Computed values

LDA run on Tl2CdGeS4 [I-42m] (remark: doubtful: it includes the strain energy of another functional's geometry) finished: formation energy from the elements = -0.50 eV/atom
PET-MAD-S 1.6 (machine-learned potential) run on Al2B2P3As [P3m1] finished: formation energy from the elements = -0.24 eV/atom
PBEsol run on Zn3Cd2S3Se2 [Immm] finished: formation energy from the elements = -0.47 eV/atom
PBEsol run on Mg3Pd2Au4Zn3 [Imm2] finished: formation energy from the elements = -0.49 eV/atom
PBEsol run on TaNiAl6 [C2] finished: formation energy from the elements = -0.25 eV/atom
MACE-MPA-0 (machine-learned potential) run on Hf2Ti2Se7Te [Pm] (remark: doubtful: it includes the strain energy of another functional's geometry) finished: formation energy from the elements = -1.16 eV/atom
PBEsol run on zinc germanium nitride [R3m] finished: formation energy from the elements = -0.12 eV/atom
HSE06 run on MnAuAg [I4mm] (remark: doubtful: it includes the strain energy of another functional's geometry) finished: formation energy from the elements = -0.18 eV/atom
r2SCAN+SOC run on SrAgIn [P-62m] (remark: doubtful: it includes the strain energy of another functional's geometry) finished: formation energy from the elements = -0.42 eV/atom
r2SCAN run on BaSi2 [Pnma] finished: formation energy from the elements = -0.46 eV/atom [experiment: formation enthalpy -36.6 kcal/mol (298 K)]
r2SCAN run on ScV3Ir12 [Im-3m] finished: formation energy from the elements = -0.59 eV/atom
optB86b-vdW run on YCoGe2 [Cmcm] (remark: doubtful: it includes the strain energy of another functional's geometry) finished: formation energy from the elements = -0.68 eV/atom
HSE06 run on Hf6PtP2 [P-62m] (remark: doubtful: it includes the strain energy of another functional's geometry) finished: formation energy from the elements = -0.95 eV/atom
r2SCAN+D3(BJ)-ATM run on Sn3Se4 [C2/m] finished: formation energy from the elements = -0.39 eV/atom
PBEsol run on LiBa2CuP2 [P-6m2] finished: formation energy from the elements = -0.85 eV/atom
r2SCAN run on MnNiP [P4/nmm] finished: formation energy from the elements = -0.58 eV/atom
PBEsol run on Zr4Ag [I4/m] finished: formation energy from the elements = -0.02 eV/atom
HSE06 run on ZnCd3Ge2Pb2As8 [C2] (remark: doubtful: it includes the strain energy of another functional's geometry) finished: formation energy from the elements = -0.09 eV/atom
r2SCAN+rVV10+SOC run on Hf6CN5 [Cmmm] (remark: doubtful: it includes the strain energy of another functional's geometry) finished: formation energy from the elements = -1.87 eV/atom
r2SCAN+D3(BJ) run on TaMoS2Se2 [P2/m], two-dimensional crystal, number of layers: 1 finished: formation energy from the elements = -0.89 eV/atom
r2SCAN+SOC run on Nb4ZnSi [P4/mcc] (remark: doubtful: it includes the strain energy of another functional's geometry) finished: formation energy from the elements = -0.35 eV/atom
r2SCAN run on 1T-hafnium diselenide [P-3m1], two-dimensional crystal, number of layers: 1 (remark: doubtful: it includes the strain energy of another functional's geometry) finished: formation energy from the elements = -1.54 eV/atom
r2SCAN run on Hf2TiC2 [C2/m] finished: formation energy from the elements = -0.92 eV/atom
r2SCAN run on YFeCrSi2 [I-4m2] (remark: doubtful) finished: formation energy from the elements = -0.54 eV/atom
HSE06 run on WAlO4 [C2/m] finished: formation energy from the elements = -2.54 eV/atom
vdW-DF-cx run on CuNb2Se6 [C2/m], two-dimensional crystal, number of layers: 1 (remark: doubtful: it includes the strain energy of another functional's geometry) finished: formation energy from the elements = -0.51 eV/atom
rVV10 run on Sb6SeTe8 [C2/m], sheet, 1 layer finished: formation energy from the elements = -0.05 eV/atom
TPSS run on PbB2O3F2 [P31m], sheet, 1 layer (remark: doubtful: it includes the strain energy of another functional's geometry) finished: formation energy from the elements = -2.25 eV/atom
r2SCAN run on V4Mo2MnFe [Pmm2] finished: formation energy from the elements = -0.06 eV/atom
PBEsol run on YCo2Ga2 [I4/mmm] finished: formation energy from the elements = -0.45 eV/atom
r2SCAN run on La2Zn3Ga2 [C2/m] finished: formation energy from the elements = -0.50 eV/atom
r2SCAN+rVV10 run on Mg2MnI4Br2 [C2/m] finished: formation energy from the elements = -1.49 eV/atom